Simulation summary

- amorphous InGaZnO4 of low density (5.53 g/cm³), O atom (bonded to 2 In and 1 Zn at 1.79 to 2.12 Å), defect-free, quenched sample 3: r2SCAN (remark: such values missed their lab check; a learned potential made the glass) C_Q (e²qQ/h) of ¹⁷O 4.84 MHz, electric field gradient asymmetry parameter 0.10
- amorphous multicomponent oxide with In, Ga and Zn cations in a mole ratio of 2:1:1, O atom (bonded to 2 In and 1 Zn; 3.93 Å from the defect) at interstitial H (charge -1; as a hydroxyl; nearest metals In at 2.6 Å, In at 2.6 Å, Ga at 2.6 Å, In at 3.0 Å and In at 3.1 Å): LAK on r2SCAN geometries (remark: such values missed their lab check; a learned potential made the glass; it may ionize in a larger cell; metals trap two of the electrons, and in HSE06 such forms are almost never as stable as charge +1; includes a lasting rearrangement of the glass) C_Q (e²qQ/h) of ¹⁷O 3.48 MHz